First-principles data

amorphous oxide of In and Zn in the atomic ratio 1:3, In atom (neighbours O at 2.09, 2.09, 2.11, 2.17 and 2.43 Å; nearest metal Zn at 2.83 Å; 4.85 Å from the defect) at an O vacancy holding one H (charge 0; as H on metal; the missing O was bonded to 4 Zn; nearest metals Zn at 1.9 Å, Zn at 2.1 Å, Zn at 2.1 Å, Zn at 2.7 Å and Zn at 3.3 Å) by LAK on r2SCAN geometries (remark: a learned potential made the glass; the structure isn't a minimum in HSE06; it may ionize in a larger cell; this form is never the stable one in HSE06) -> net s spin on the atom (in its PAW sphere) 0.003 electrons, net p spin on the atom (in its PAW sphere) 0.001 electrons, net d spin on the atom (in its PAW sphere) 0.000 electrons
low quartz (SiO₂), K interstitial paired with B substituting for Si (Kᵢ–B_Si), q = +1, S = 1/2, approximately C1 symmetry by PBEsol on HSE06 geometries -> net spin on all the B atoms 0.00 electrons, net spin on all the K atoms 0.00 electrons, net spin on all the O atoms 1.01 electrons, net spin on all the Si atoms -0.01 electrons
Si, N interstitial paired with a substitutional Bi impurity (Nᵢ–Bi_Si), lowest-energy structure taken separately for each charge by DD-r2SCAN -> transition level above valence band (+1/0) 0.34 eV, pressure coefficient of the transition level's height above the valence band (+1/0) 4 meV/GPa, pressure coefficient of the transition level's depth below the conduction band (+1/0) -21 meV/GPa
zinc-blende InAs (F-43m), Gd on In's site, neutral, 1e20 defects/cm³ by PBEsol (partly with r2SCAN force constants) + T-matrix and Boltzmann transport (remark: the same calculation in r2SCAN missed its lab check; the host's gap nearly or wholly closes in this functional) -> lattice thermal conductivity at 200 K 14.7 W/(m K), lattice thermal conductivity at 400 K 8.13 W/(m K), lattice thermal conductivity at 600 K 5.54 W/(m K)
a Ge vacancy near the interface of SiO2 on Si0.5Ge0.5(001) strained to Si, 9.1 Å into the Si0.5Ge0.5 from interface 2, at a site bonded to 2 Ge + 2 Si by r2SCAN (remark: one site in one model; a nearby site is lower; a lower state of another sort isn't counted; not converged with the cell's size; the same calculation in HSE06 missed its lab check) -> transition level above valence band of Si0.5Ge0.5 (-1/-2) 0.34 eV
amorphous oxide of In and Zn in the atomic ratio 5:1, O atom (neighbours In at 2.09 Å (which has 5 O), In at 2.12 Å (6 O), In at 2.20 Å (5 O), In at 2.39 Å (5 O); 2.7 Å from the defect) at interstitial H (charge -1; as H on metal; nearest metals In at 1.8 Å, In at 2.3 Å, In at 2.4 Å, In at 3.6 Å and In at 3.7 Å) by r2SCAN ΔSCF (remark: not checked against measurements; a learned potential made the glass; usually not the lowest form at this charge; includes a lasting rearrangement of the glass; without the cell's charged background, about 0.2 eV higher per unit of positive charge) -> core-level O 1s binding-energy shift (relative to its element's mean in the defect-free film) 0.39 eV
MgO (Fm-3m), Nb on Mg's site, net spin 1 μB at charge +2 and 2 μB at charge +1 by HSE06 -> transition level above valence band (+2/+1) 3.64 eV, transition level below conduction band (+2/+1) 2.90 eV
zinc-blende ZnS, P substituting for Zn (P_Zn) by HSE06 -> distance from the P atom to its nearest neighbour, S (charge +3) 2.08 Å, displacement of the P atom from the lattice site (charge +3) 0.01 Å, distance from the P atom to its nearest neighbour, S (charge +1) 2.21 Å, displacement of the P atom from the lattice site (charge +1) 0.21 Å, distance from the P atom to its nearest neighbour, S (charge 0) 2.26 Å, displacement of the P atom from the lattice site (charge 0) 0.80 Å
Sn_W–H_ad defect pair in a free-standing trigonal-prismatic (2H) WS₂ monolayer by rev-vdW-DF2 (remark: the same atoms are lower as another defect; not checked against measurements) -> formation energy when neutral (from α-Sn, H2 gas and bcc W) 5.57 eV
monoclinic Ga₂O₃, Be substituting for Ga (Be_Ga), Ga tetrahedral site, q = +1, defect density 1e20 cm⁻³, without phonon–carrier scattering by PBEsol (partly with r2SCAN force constants) + T-matrix and Boltzmann transport (remark: the same calculation in r2SCAN missed its lab check on dopants that give free carriers; the longest shear waves are probably too slow) -> mean phonon-defect scattering rate from the mass change alone (1 THz) 0.065 ns⁻¹
amorphous In-Ga oxide (In:Ga = 1:1), O atom (bonded to 1 In and 2 Ga; to 2 In and 2 Ga without the defect; 2.48 Å from the defect) at interstitial H (charge -1; as a hydroxyl; nearest metals In at 2.5 Å, In at 2.5 Å, In at 2.6 Å, In at 2.8 Å and Ga at 3.0 Å) by HSE06 on r2SCAN geometries (remark: such values missed their lab check; a learned potential made the glass; metals trap two of the electrons, and in HSE06 such forms are almost never as stable as charge +1; includes a lasting rearrangement of the glass) -> quadrupole coupling C_Q of ¹⁷O 4.46 MHz
gas-phase ligand exchange Al(CH3CH(CH3)O)(CH3)2 + GeH4 → AlH(CH3CH(CH3)O)(CH3) + GeH3CH3 by ωB97M-V//ωB97X-D3(BJ) (remark: not checked against measurements) -> activation enthalpy at 298 K (from separated reactants, singlet path) 128.8 kJ/mol
amorphous oxide of Ga and Zn in the atomic ratio 1:1, Ga atom (neighbours O at 1.82, 1.82, 1.85 and 1.88 Å; nearest metal Zn at 2.88 Å; 4.63 Å from the defect) at an O vacancy holding one H (charge 0; as H on metal; the missing O was bonded to 1 Ga and 2 Zn; nearest metals Ga at 1.7 Å, Zn at 2.0 Å, Zn at 2.1 Å, Ga at 2.9 Å and Zn at 3.3 Å) by LAK on r2SCAN geometries (remark: not checked against measurements; a learned potential made the glass; it may ionize in a larger cell; the isotropic part lacks core polarization; this form is never the stable one in HSE06) -> isotropic ⁶⁹Ga hyperfine coupling 99.0 MHz, principal ⁶⁹Ga hyperfine value (smallest in size) 96.0 MHz, principal ⁶⁹Ga hyperfine value (middle in size) 96.0 MHz, principal ⁶⁹Ga hyperfine value (largest in size) 106 MHz
GaN(10-10) surface with every topmost Ga capped by one NH₂ and every topmost N by one H, O atom (in C5H7O2, which has no bond to the surface; bonded to C; accepting 3 H bonds from N; one of 2 alike) of reacted acetylacetone (enol) (split into C5H7O2 (with no bond to the surface) and H (on N)), coverage 1.01 × 10¹⁴ cm⁻² by r2SCAN ΔSCF on r2SCAN+rVV10 geometries (remark: its lab check passed, but had no case like this; other products may be lower) -> core-level O 1s binding energy (from the vacuum level of the adsorbate-free surface, calibrated to one measured line) 534.92 eV
aqueous-phase scission of the gallium–oxygen bond in GaCl₂(H₂O)-OGa(OH)₂(H₂O) (a molecular model for Ga₂O₃) by H₃PO₄, 3 additional explicit water molecules, 1 M etchant, pathway in which the metal first binds the incoming group by ωB97M-V/SMD//B3LYP-D4 (remark: this method missed its lab check; a structure keeps a stray imaginary mode; the metal has fewer neighbors than in many solids, so may react far more easily than its film; the metal may hold too few waters; ωB97M-V's barriers on metals are below measured ones; forms with a further bridge, which can be much lower, were left out) -> gas-phase electronic part of the Gibbs energy barrier at 25 °C 47.1 kJ/mol, continuum solvation part of the Gibbs energy barrier at 25 °C -13.5 kJ/mol, zero-point part of the Gibbs energy barrier at 25 °C -1.8 kJ/mol, thermal enthalpy part of the Gibbs energy barrier at 25 °C -2.3 kJ/mol, entropic (-TΔS) part of the Gibbs energy barrier at 25 °C 5.3 kJ/mol
monoclinic HfO₂ (P2₁/c), vanadium substituting for Hf, charge +2, spin 1/2, about C1 symmetry, nucleus: Hf with 7 O at 2.02 to 2.25 Å, 2.2 Å from the atom with the most spin by r2SCAN on HSE06 geometries (remark: a lower, rearranged state exists) -> net spin on the atom (in its Voronoi cell) -0.007 electrons
amorphous oxide of In and Zn in the atomic ratio 1:2, In atom (with a share of the trapped electrons; neighbours O at 2.08, 2.09 and 2.15 Å; nearest metal In at 2.66 Å; 3.97 Å from the defect) at interstitial H (charge -1; as a hydroxyl; nearest metals Zn at 2.4 Å, Zn at 2.5 Å, In at 2.9 Å, Zn at 3.0 Å and In at 3.1 Å) by r2SCAN (remark: not checked against measurements; a learned potential made the glass; it may ionize in a larger cell; metals trap two of the electrons, and in HSE06 such forms are almost never as stable as charge +1; includes a lasting rearrangement of the glass; without the cell's charged background, about 0.2 eV higher per unit of positive charge; with the core hole its sign may differ) -> initial-state In 1s binding-energy shift (relative to its element's mean in the defect-free film) 0.37 eV, initial-state In 1s binding-energy shift (relative to the same atom without the defect) 0.63 eV
V_Si near the SiO₂/Si₀.₇₅Ge₀.₂₅(001) interface (Si₀.₇₅Ge₀.₂₅ pseudomorphic to Si), 2.2 Å from interface 1 on the Si₀.₇₅Ge₀.₂₅ side, at a site with 1 Ge and 3 Si nearest neighbours by HSE06 (remark: one site in one model; one charge is only metastable; includes a wider rearrangement of the stack; the carrier is trapped on other atoms nearby; its rebonding leaves an atom further out short of a bond; not converged with the cell's size; this method missed its lab check) -> transition level above valence band of Si0.75Ge0.25 (-1/-2) 1.02 eV, transition level below conduction band of Si0.75Ge0.25 (-1/-2) -0.10 eV, transition level above valence band of amorphous SiO2 (-1/-2) 4.76 eV, transition level below conduction band of amorphous SiO2 (-1/-2) 2.71 eV
a-In–Ga–Zn–O with cation ratio In:Ga:Zn = 2:1:1, Zn atom (bonded to 5 O; to 4 O without the defect; 2.50 Å from the defect) at two interstitial H from a split H2 (charge 0; as one H on metal and a hydroxyl; the metals nearest to either H are In at 1.7 Å, Zn at 2.5 Å, Ga at 2.6 Å, In at 2.6 Å and Ga at 3.0 Å) by r2SCAN (remark: such values missed their lab check; a learned potential made the glass; the structure isn't a minimum in HSE06; the sign means little, as η is near 1) -> quadrupole coupling C_Q of ⁶⁷Zn -13.2 MHz, field-gradient asymmetry η 0.91
C (Fd-3m), Sn on C's site next to interstitial H, charge +1, nearly C3v symmetry, local vibrational mode: the highest of 2, mainly a stretch of C-H by HSE06 at r2SCAN's lattice -> harmonic wavenumber 3289 cm-1
molybdenum substituted for silicon at the (011) twin boundary in MnP-structured NiSi, with 1.51 solute atoms per square nanometre by RPBE (remark: not checked against measurements; the solute's site lies off the boundary plane) -> segregation energy from the same sort of site in bulk NiSi (negative if bound) (most stable site) -0.07 eV
the reaction AlH3(N(CH3)3)* → AlH2(N(CH3)3)* + H* on Al/Rh-terminated RhAl(110) precovered with 15.8 Rh per nm², 1.01 nm² cell by r2SCAN+rVV10//rev-vdW-DF2 (remark: the same calculation in rev-vdW-DF2 missed its lab check on clean surfaces' barriers) -> energy of the transition state relative to the gas-phase reactant -4.23 eV
TiN(111) with a full layer of O where the next N would be and H on 1/3 of those O, band of the symmetric Ti-O stretch of O bonded to three Ti (mixed with the symmetric Ti-O stretch of OH bonded to three Ti; the higher in wavenumber of 2 such; one mode per cell), cell area 0.9 nm² by PBEsol (remark: not checked against measurements; an idealized termination) -> infrared intensity (per cell, field normal to the surface) 86 km/mol
reaction CH3* → CH2* + H* on Al-terminated Al3Ta(110) precovered with 8.6 CH3 per nm², surface cell area 1.4 nm² by optB88-vdW//rev-vdW-DF2 (remark: the same calculation in rev-vdW-DF2 missed its lab check on clean surfaces' barriers; the layer has a lower arrangement that the search missed; the layer rearranges into a higher form than its reference, and a lower one may exist; a lower path, on which other bonds change too, may exist; the barrier may be too low, as DFT didn't follow the whole path) -> activation barrier from the adsorbed reactant 0.84 eV, energy of the transition state less that on the clean surface, both relative to the gas 0.50 eV